Computed values

Q: What does DFT (r2SCAN) give for Ti3Nb2Mn (P21/m)?
A: The plasma frequency is 3.13 eV, the rms Fermi velocity is 2.44 ×10⁵ m/s, the resistivity times mean free path is 13.9 ×10⁻¹⁶ Ω m², the lowest plasma frequency is 3.02 eV, the highest plasma frequency is 3.33 eV and the resistivity times mean free path along best axis is 12.7 ×10⁻¹⁶ Ω m².

Task: estimate the DFT (r2SCAN) result for YHf3Al8 (R3m).
Answer: plasma frequency 2.56 eV, rms Fermi velocity 3.60 ×10⁵ m/s and resistivity times mean free path 28.7 ×10⁻¹⁶ Ω m²

Q: What does DFT (r2SCAN) give for Zr$_{5}$Ga$_{2}$Al (I4/mcm)?
A: The plasma frequency is 2.44 eV, the rms Fermi velocity is 2.54 ×10⁵ m/s, the resistivity times mean free path is 23.8 ×10⁻¹⁶ Ω m², the lowest plasma frequency is 2.40 eV, the highest plasma frequency is 2.47 eV and the resistivity times mean free path along best axis is 23.1 ×10⁻¹⁶ Ω m².

Q: What does DFT (r2SCAN) give for Sc$_{4}$SbPSe$_{2}$ (P2/m)?
A: The plasma frequency is 3.77 eV, the rms Fermi velocity is 5.02 ×10⁵ m/s, the resistivity times mean free path is 18.3 ×10⁻¹⁶ Ω m², the lowest plasma frequency is 3.20 eV, the highest plasma frequency is 4.04 eV and the resistivity times mean free path along best axis is 15.8 ×10⁻¹⁶ Ω m².

Q: What does DFT (r2SCAN) give for Ca$_{3}$GaO (Pm$\bar{3}$m)?
A: The plasma frequency is 2.66 eV, the rms Fermi velocity is 4.53 ×10⁵ m/s and the resistivity times mean free path is 34.1 ×10⁻¹⁶ Ω m².

Q: What does DFT (r2SCAN) give for LaRh$_{2}$Zn$_{9}$ (I4$_{1}$/amd)?
A: The plasma frequency is 3.29 eV, the rms Fermi velocity is 3.93 ×10⁵ m/s, the resistivity times mean free path is 19.3 ×10⁻¹⁶ Ω m², the lowest plasma frequency is 3.16 eV, the highest plasma frequency is 3.36 eV and the resistivity times mean free path along best axis is 18.4 ×10⁻¹⁶ Ω m².

Task: estimate the DFT (r2SCAN) result for Sc$_{8}$Ag$_{2}$Sn (C2/m).
Answer: plasma frequency 1.43 eV, rms Fermi velocity 1.74 ×10⁵ m/s, resistivity times mean free path 44.7 ×10⁻¹⁶ Ω m², lowest plasma frequency 1.06 eV, highest plasma frequency 1.80 eV and resistivity times mean free path along best axis 31.4 ×10⁻¹⁶ Ω m²

Task: estimate the DFT (r2SCAN) result for Sr$_{3}$RhAu$_{2}$ (Pnma).
Answer: plasma frequency 1.92 eV, rms Fermi velocity 2.47 ×10⁵ m/s, resistivity times mean free path 37.0 ×10⁻¹⁶ Ω m², lowest plasma frequency 1.73 eV, highest plasma frequency 2.17 eV and resistivity times mean free path along best axis 29.6 ×10⁻¹⁶ Ω m²

Q: What does DFT (r2SCAN) give for MgCo$_{6}$As$_{3}$P (Amm2)?
A: The plasma frequency is 1.41 eV, the rms Fermi velocity is 1.77 ×10⁵ m/s, the resistivity times mean free path is 48.3 ×10⁻¹⁶ Ω m², the lowest plasma frequency is 0.44 eV, the highest plasma frequency is 2.15 eV and the resistivity times mean free path along best axis is 22.4 ×10⁻¹⁶ Ω m².

Q: What does r2SCAN+rVV10 give for La$_{4}$BiTeS$_{2}$ (Imma)?
A: The plasma frequency is 2.42 eV, the rms Fermi velocity is 3.60 ×10⁵ m/s, the resistivity times mean free path is 33.9 ×10⁻¹⁶ Ω m², the lowest plasma frequency is 2.27 eV, the highest plasma frequency is 2.64 eV and the resistivity times mean free path along best axis is 28.1 ×10⁻¹⁶ Ω m².

Task: estimate the DFT (r2SCAN) result for Li2ScHfPd2In2 (P-4m2).
Answer: plasma frequency 2.69 eV, rms Fermi velocity 3.24 ×10⁵ m/s, resistivity times mean free path 23.6 ×10⁻¹⁶ Ω m², lowest plasma frequency 2.43 eV, highest plasma frequency 2.81 eV and resistivity times mean free path along best axis 22.0 ×10⁻¹⁶ Ω m²

Task: estimate the DFT (r2SCAN) result for TiAl (Cmcm).
Answer: plasma frequency 4.14 eV, rms Fermi velocity 3.86 ×10⁵ m/s, resistivity times mean free path 11.7 ×10⁻¹⁶ Ω m², lowest plasma frequency 3.04 eV, highest plasma frequency 5.47 eV and resistivity times mean free path along best axis 7.01 ×10⁻¹⁶ Ω m²

Task: estimate the DFT (r2SCAN) result for BaCaPtGa (Amm2).
Answer: plasma frequency 3.58 eV, rms Fermi velocity 5.15 ×10⁵ m/s, resistivity times mean free path 20.9 ×10⁻¹⁶ Ω m², lowest plasma frequency 2.30 eV, highest plasma frequency 4.63 eV and resistivity times mean free path along best axis 12.8 ×10⁻¹⁶ Ω m²

Task: estimate the DFT (r2SCAN) result for MoZn$_{5}$ (Cmmm).
Answer: plasma frequency 4.08 eV, rms Fermi velocity 4.98 ×10⁵ m/s, resistivity times mean free path 17.2 ×10⁻¹⁶ Ω m², lowest plasma frequency 3.46 eV, highest plasma frequency 4.75 eV and resistivity times mean free path along best axis 12.1 ×10⁻¹⁶ Ω m²

Task: estimate the r2SCAN+rVV10 result for Sr$_{4}$GaSb$_{4}$ (P4$_{2}$/nmc).
Answer: plasma frequency 1.84 eV, rms Fermi velocity 3.04 ×10⁵ m/s, resistivity times mean free path 48.4 ×10⁻¹⁶ Ω m², lowest plasma frequency 1.80 eV, highest plasma frequency 1.87 eV and resistivity times mean free path along best axis 47.1 ×10⁻¹⁶ Ω m²

Task: estimate the DFT (r2SCAN) result for CaAgSn$_{2}$ (P4/mmm).
Answer: plasma frequency 7.00 eV, rms Fermi velocity 11.1 ×10⁵ m/s, resistivity times mean free path 11.6 ×10⁻¹⁶ Ω m², lowest plasma frequency 5.93 eV, highest plasma frequency 7.48 eV and resistivity times mean free path along best axis 10.7 ×10⁻¹⁶ Ω m²

Task: estimate the DFT (r2SCAN) result for EuPt$_{4}$Ag (F$\bar{4}$3m).
Answer: plasma frequency 3.92 eV, rms Fermi velocity 3.75 ×10⁵ m/s, resistivity times mean free path 14.2 ×10⁻¹⁶ Ω m² and spin polarisation of current -23 %

Task: estimate the DFT (r2SCAN) result for YCo$_{4}$Si$_{2}$ (P4$_{2}$/mnm).
Answer: plasma frequency 3.13 eV, rms Fermi velocity 2.73 ×10⁵ m/s, resistivity times mean free path 16.0 ×10⁻¹⁶ Ω m², lowest plasma frequency 2.91 eV, highest plasma frequency 3.52 eV and resistivity times mean free path along best axis 13.3 ×10⁻¹⁶ Ω m²

Task: estimate the DFT (r2SCAN) result for K$_{3}$LiAuO$_{4}$ (C2/c).
Answer: plasma frequency 0.62 eV, rms Fermi velocity 0.53 ×10⁵ m/s, resistivity times mean free path 73.7 ×10⁻¹⁶ Ω m², lowest plasma frequency 0.42 eV, highest plasma frequency 0.89 eV and resistivity times mean free path along best axis 39.4 ×10⁻¹⁶ Ω m²

Q: What does DFT (r2SCAN) give for TaVCo (Amm2)?
A: The plasma frequency is 1.51 eV, the rms Fermi velocity is 1.18 ×10⁵ m/s, the resistivity times mean free path is 27.7 ×10⁻¹⁶ Ω m², the lowest plasma frequency is 1.41 eV, the highest plasma frequency is 1.58 eV and the resistivity times mean free path along best axis is 25.7 ×10⁻¹⁶ Ω m².

Task: estimate the r2SCAN+U result for CsEuFeO$_{3}$ (Cmcm).
Answer: plasma frequency 0.96 eV, rms Fermi velocity 1.20 ×10⁵ m/s, resistivity times mean free path 80.9 ×10⁻¹⁶ Ω m², lowest plasma frequency 0.06 eV, highest plasma frequency 1.30 eV and resistivity times mean free path along best axis 51.4 ×10⁻¹⁶ Ω m²

Task: estimate the DFT (r2SCAN) result for MnPd$_{2}$Cu (P4/mmm).
Answer: plasma frequency 5.85 eV, rms Fermi velocity 8.24 ×10⁵ m/s, resistivity times mean free path 12.7 ×10⁻¹⁶ Ω m², lowest plasma frequency 5.84 eV, highest plasma frequency 5.88 eV and resistivity times mean free path along best axis 12.5 ×10⁻¹⁶ Ω m²

Q: What does DFT (r2SCAN) give for LaYNi$_{2}$Si$_{4}$ (Amm2)?
A: The plasma frequency is 4.39 eV, the rms Fermi velocity is 5.87 ×10⁵ m/s, the resistivity times mean free path is 15.8 ×10⁻¹⁶ Ω m², the lowest plasma frequency is 3.46 eV, the highest plasma frequency is 4.88 eV and the resistivity times mean free path along best axis is 13.0 ×10⁻¹⁶ Ω m².

Q: What does r2SCAN+rVV10 give for Ba4CuZn (P4/mmm)?
A: The plasma frequency is 2.87 eV, the rms Fermi velocity is 3.58 ×10⁵ m/s, the resistivity times mean free path is 23.2 ×10⁻¹⁶ Ω m², the lowest plasma frequency is 2.05 eV, the highest plasma frequency is 3.20 eV and the resistivity times mean free path along best axis is 19.0 ×10⁻¹⁶ Ω m².

Q: What does DFT (r2SCAN) give for Zr$_{2}$TiNi$_{4}$Sb$_{4}$ (Pm)?
A: The plasma frequency is 1.49 eV, the rms Fermi velocity is 2.04 ×10⁵ m/s, the resistivity times mean free path is 48.3 ×10⁻¹⁶ Ω m², the lowest plasma frequency is 0.68 eV, the highest plasma frequency is 2.30 eV and the resistivity times mean free path along best axis is 21.1 ×10⁻¹⁶ Ω m².

Task: estimate the DFT (r2SCAN) result for Ta$_{3}$Nb$_{6}$W (P2$_{1}$/m).
Answer: plasma frequency 5.50 eV, rms Fermi velocity 4.18 ×10⁵ m/s, resistivity times mean free path 7.58 ×10⁻¹⁶ Ω m², lowest plasma frequency 5.40 eV, highest plasma frequency 5.61 eV and resistivity times mean free path along best axis 7.14 ×10⁻¹⁶ Ω m²

Task: estimate the DFT (r2SCAN) result for Y$_{5}$Ru$_{2}$In$_{2}$ (Cmce).
Answer: plasma frequency 2.21 eV, rms Fermi velocity 2.54 ×10⁵ m/s, resistivity times mean free path 29.8 ×10⁻¹⁶ Ω m², lowest plasma frequency 1.48 eV, highest plasma frequency 2.61 eV and resistivity times mean free path along best axis 23.7 ×10⁻¹⁶ Ω m²

Q: What does DFT (r2SCAN) give for La$_{4}$Ir$_{3}$ (C2/m)?
A: The plasma frequency is 3.26 eV, the rms Fermi velocity is 4.32 ×10⁵ m/s, the resistivity times mean free path is 21.2 ×10⁻¹⁶ Ω m², the lowest plasma frequency is 3.19 eV, the highest plasma frequency is 3.33 eV and the resistivity times mean free path along best axis is 20.2 ×10⁻¹⁶ Ω m².

Task: estimate the DFT (r2SCAN) result for Ti8CN2 (C2/m).
Answer: plasma frequency 2.05 eV, rms Fermi velocity 1.78 ×10⁵ m/s, resistivity times mean free path 22.9 ×10⁻¹⁶ Ω m², lowest plasma frequency 1.85 eV, highest plasma frequency 2.18 eV and resistivity times mean free path along best axis 19.7 ×10⁻¹⁶ Ω m²

Task: estimate the DFT (r2SCAN) result for clathrate-I Na$_{4}$Si$_{23}$.
Answer: plasma frequency 2.46 eV, rms Fermi velocity 4.08 ×10⁵ m/s and resistivity times mean free path 35.2 ×10⁻¹⁶ Ω m²

Q: What does DFT (r2SCAN) give for LiGdSi$_{2}$ (Pnma)?
A: The plasma frequency is 2.48 eV, the rms Fermi velocity is 3.88 ×10⁵ m/s, the resistivity times mean free path is 34.1 ×10⁻¹⁶ Ω m², the lowest plasma frequency is 1.59 eV, the highest plasma frequency is 3.55 eV and the resistivity times mean free path along best axis is 17.8 ×10⁻¹⁶ Ω m².

Q: What does r2SCAN+rVV10 give for BiSb$_{2}$ (P$\bar{3}$m1)?
A: The plasma frequency is 1.85 eV, the rms Fermi velocity is 7.52 ×10⁵ m/s, the resistivity times mean free path is 112 ×10⁻¹⁶ Ω m², the lowest plasma frequency is 1.83 eV, the highest plasma frequency is 1.90 eV and the resistivity times mean free path along best axis is 103 ×10⁻¹⁶ Ω m².